Calculated properties

PBEsol ΔSCF on r²SCAN+rVV10 geometries run on Si-terminated bare CoSi2(111) surface (outermost trilayer Si-Co-Si), C atom (in C2H5Al; bonded to 3 H and C) of reacted AlEt3 (split into C2H5Al (on Co and Si) and 2 × C2H5 (on Si)), at a coverage of 0.91/nm² (remark: its lab check passed, but had no case like this; other products may be lower) finished: core-level C 1s binding energy (from the Fermi level, calibrated to one measured line) = 284.38 eV
HISS + transition-state theory with r²SCAN prefactors run on hydrogen interstitial (H_i) in a-In-Ga-Zn-O with In:Ga:Zn = 1:1:4, sample average (remark: a learned potential made the glass; the activation energy is too high, to judge by measurements) finished: log10 of the defect's diffusivity in cm²/s (at 100 °C, Fermi level at the conduction band minimum, with trapping at charge -1) = -20.7, log10 of the defect's diffusivity in cm²/s (at 200 °C, Fermi level at the conduction band minimum, with trapping at charge -1) = -16.5, log10 of the defect's diffusivity in cm²/s (at 300 °C, Fermi level at the conduction band minimum, with trapping at charge -1) = -13.7, log10 of the defect's diffusivity in cm²/s (at 400 °C, Fermi level at the conduction band minimum, with trapping at charge -1) = -11.8
detailed balance with unit sticking on r²SCAN+rVV10//rev-vdW-DF2 run on WOCl3 adsorbed on W(110) (remark: the same calculation in rev-vdW-DF2 missed its lab check on binding energies) finished: log10 of the desorption rate constant in s⁻¹ (200 °C) = -37.8, log10 of the desorption rate constant in s⁻¹ (300 °C) = -27.9, log10 of the desorption rate constant in s⁻¹ (400 °C) = -20.9
rev-vdW-DF2 on r²SCAN+rVV10 geometries run on one indium atom on an unsupported, defect-free monolayer of 1T-SnS2 (remark: the same calculation in r2SCAN+rVV10 missed its lab check) finished: binding energy (at its deepest site, against the free atom, positive if bound) = 2.43 eV
PBEsol + Boltzmann transport run on osmium silicide (OsSi) (Pm-3m, No. 221) (remark: the same calculation in r2SCAN missed its lab check) finished: phonon-limited resistivity at 295 K = 4.23 μΩ cm, phonon-limited resistivity at 373 K = 5.46 μΩ cm, phonon-limited resistivity at 673 K = 10.1 μΩ cm
ωB97M-V//ωB97X-D3(BJ) run on gaseous SiF4(NHMe2), name: (dimethylamine)tetrafluorosilicon (remark: the ion is at best metastable) finished: Si 3s share of the extra electron's orbital in the fragmented anion = 37 %, Si 3p share of the extra electron's orbital in the fragmented anion = 28 %, F 2p share of the extra electron's orbital in the fragmented anion = 23 %, share of the extra electron's orbital in the fragmented anion that lies outside the free atoms' occupied shells = 11 %, root-mean-square radius of the extra electron's orbital in the fragmented anion = 1.7 Å
PBE0-D3(BJ)/SMD//B3LYP-D4 run on Ge-Ge bond oxidation by aqueous peracetic acid (Ge cluster model Ge(GeH3)3-GeH3), one-step oxidation pathway at c_etchant = 1 M, model with 3 additional explicit H₂O (remark: this method missed its lab check; the change with temperature is unreliable; B3LYP-D4 and ωB97M-V disagree, so the saddle may be misplaced; ωB97M-V's barriers for Ge and SiGe are far above those from measured etch rates) finished: log10 of the Eyring rate per bond in s⁻¹ (80 °C, 1 mol/L of etchant) = -7.7
r2SCAN meta-GGA run on Sb on the Si site at the coincidence interface between B20 CoSi(001) and Ti-terminated TiN(111), one solute atom per 1.15 nm², with TiN strained 1.5% and -2.4% to fit a 6:15 surface-cell match at 0° rotation (remark: not checked against measurements; an idealized interface, with no sites tried inside the TiN; the host has moments that may be an artifact; the interface was relaxed in a higher electronic state; the conductor would break within itself first) finished: free-surface segregation energy from a substitutional site in bulk CoSi (negative if bound) (solute on the TiN fracture surface) = -2.66 eV
r²SCAN + SOC + Boltzmann transport with a constant mean free path run on hafnium copper silicide (Hf2CuSi4) (Cmcm, No. 63), after r2SCAN structural relaxation, unit cell with c < a < b (remark: the same calculation in r2SCAN missed its lab check; a component's sign depends on the scattering that is assumed; so anisotropic that a polycrystal's value can lie far from the mean) finished: ordinary weak-field Hall coefficient at 295 K (negative if electron-like) (field along a) = 9.67 ×10⁻¹⁰ m³/C, ordinary weak-field Hall coefficient at 295 K (negative if electron-like) (field along b) = 0.014 ×10⁻¹⁰ m³/C, ordinary weak-field Hall coefficient at 295 K (negative if electron-like) (field along c) = 7.66 ×10⁻¹⁰ m³/C, ordinary weak-field Hall coefficient at 295 K (negative if electron-like) (averaged over directions) = 5.78 ×10⁻¹⁰ m³/C
optB88-vdW//rev-vdW-DF2 run on dissociation step *Mo(CO)(NO) → *Mo(NO) + *CO on the (111) facet of Mo (remark: the same calculation in rev-vdW-DF2 missed its lab check) finished: activation barrier from the adsorbed reactant = 0.56 eV
B3LYP-D4/C-PCM with no outer waters run on [In(C4H3O4)(OH)(H2O)4]⁺ in aqueous solution, octahedral, singlet, ligand bound by 1 carboxyl O, protonated at carboxyl O; ligand, in any protonation state: maleate finished: O-H bond length of the most positive H = 0.973 Å, zero-point energy = 482.7 kJ/mol, coordination number of In = 6
PBEsol (partly with r²SCAN force constants) + T-matrix and Boltzmann transport run on rutile GeO2 (P42/mnm), vacancy on Ge's site, charge -4, no free-carrier scattering, averaged over directions (remark: the same calculation in r2SCAN missed its lab check on dopants that give free carriers; the defect's scattering is probably a little low; the change in the bonds probably reaches beyond the atoms calculated; a lower structure may have been missed; this charge state may not be the stable one) finished: lattice thermal conductivity at 300 K (1e17 defects/cm³) = 44.9 W/(m K), lattice thermal conductivity at 300 K (1e18 defects/cm³) = 44.6 W/(m K), lattice thermal conductivity at 300 K (1e19 defects/cm³) = 41.8 W/(m K), lattice thermal conductivity at 300 K (1e20 defects/cm³) = 28.7 W/(m K), lattice thermal conductivity at 300 K (1e21 defects/cm³) = 11.9 W/(m K)
optB88-vdW//rev-vdW-DF2 run on N loss from HCN* to give CH* and N* on Si-terminated C49-TiSi2(021) (a axis shortest, b axis longest) (remark: the same calculation in rev-vdW-DF2 missed its lab check) finished: activation barrier from the adsorbed reactant = 0.79 eV, energy of the transition state relative to the gas-phase reactant = -1.12 eV
HSE06 hybrid DFT run on lead zirconium titanium oxide (Pb2ZrTiO6) (R3m, No. 160), silicon at the titanium position (Si(Ti)) (remark: this charge state isn't settled) finished: distance from the Si atom to its nearest neighbour, O (charge +4) = 1.64 Å, displacement of the Si atom from the lattice site (charge +4) = 0.65 Å, distance from the Si atom to its nearest neighbour, O (charge +3) = 1.64 Å, displacement of the Si atom from the lattice site (charge +3) = 0.66 Å, distance from the Si atom to its nearest neighbour, O (charge 0) = 1.79 Å, displacement of the Si atom from the lattice site (charge 0) = 0.09 Å
DFT (PBEsol) run on polar Pca2₁ ZrO2 containing Bi on 6.25% of cation sites together with compensating O-site vacancies on 1.56% of O sites, unstressed, disorder represented by a single Zr30Bi2O63 quasirandom cell (remark: not checked against measurements) finished: mean optical permittivity = 5.63
DFT (PBEsol) run on O on N's site in a stack of amorphous SiO2 between TaN(001) electrodes with 4.0 more O per nm², in the electrode's outer plane at interface 1, at a site bonded to 5 Ta, 8.0×10¹³ per cm² (remark: one site in one model) finished: Bader charge of the O atom = -1.33 e